harmonic transition-state theory on RPBE//rev-vdW-DF2 run on the reaction AlF3* → AlF2* + F* on Al/Ir-terminated IrAl(110) finished: log10 k_fwd (s⁻¹) at 200 °C = 5.6, log10 k_fwd (s⁻¹) at 300 °C = 7.0, log10 k_fwd (s⁻¹) at 400 °C = 7.9, 300 °C reverse rate constant per site at unit coverages, log10(k/s⁻¹) = 11.2, base-10 logarithm of the reactive sticking coefficient at 300 °C = 0.0
r2SCAN on HSE06 geometries run on Si2N2O (Cmc21), Al on Si's site next to a vacancy of N, charge -1, spin 1/2, about C1 symmetry, nucleus: Si with 1 O at 1.65 Å and 2 N at 1.74 to 1.77 Å, 2.99 Å from the atom with the most spin (remark: the isotropic part lacks core polarization) finished: ²⁹Si Fermi contact term = -644 MHz, anisotropic HF interaction constant b for ²⁹Si (defined by A∥ = a + 2b) = -32.4 MHz
transition-state theory on rev-vdW-DF2//r2SCAN+rVV10 run on non-crystalline Al2O3 with 7.2 surface OH groups per square nanometer, bis(ethylcyclopentadienyl)ruthenium adsorbed on a full inhibitor layer of ethanol (bound by EtOH + OH* → C2H5O* + H2O; 5.4 per nm²), less one molecule per cell,, surface cell area 1.11 nm², p = 10 Pa (remark: not checked against measurements; one patch of a glass that a learned potential made; the slab has a lower form; with estimated vibrations) finished: log10 of the fractional coverage of physisorbed or chemisorbed intact molecules in equilibrium with the gas at 250 °C, not counting reactions = -7.6
RPBE run on molybdenite (MoS2) (P63/mmc), interstitial H, 2H polytype, at the measured lattice, charge +1, C3v symmetry, local vibrational mode: the highest of 2, mainly a stretch of S-H finished: harmonic vibrational wavenumber = 2377 cm⁻¹
optB88-vdW//rev-vdW-DF2 run on CH2CCHC(CH2)OH adsorbed on Mo(111) (remark: the same calculation in rev-vdW-DF2 missed its lab check) finished: binding energy to the surface (negative if bound) = -3.79 eV, formation energy taking CH4(g), H2O(g) and H2(g) as reference states = 3.88 eV
scalar-relativistic Hartree-Fock run on K–Sc pair (neutral atoms, isolated), collision: head-on, energy: CM frame, electronic state: lowest found (remark: not checked against measurements) finished: internuclear separation at closest approach for E = 3000 eV = 0.3122 Å
LAK on r2SCAN geometries run on amorphous InGaZnO4 generated with a cooling rate of 3 K/ps, Ga atom (bonded to 4 O; 3.08 Å from the defect) at interstitial H (charge -1; as H on metal; nearest metals Zn at 1.8 Å, In at 2.0 Å, Zn at 2.1 Å, Ga at 3.1 Å and Ga at 3.4 Å) (remark: such values missed their lab check; a learned potential made the glass; usually not the lowest form at this charge; includes a lasting rearrangement of the glass) finished: C_Q(⁷¹Ga) = -17.6 MHz
r2SCAN-D4//ωB97X-D3(BJ) run on gas-phase DEA pathway of Rh(C2H4)2 with Rh(C2H4)⁻ as the ionic fragment and C2H4 as the neutral fragment (remark: not checked against measurements) finished: thermodynamic threshold energy at 0 K = 0.99 eV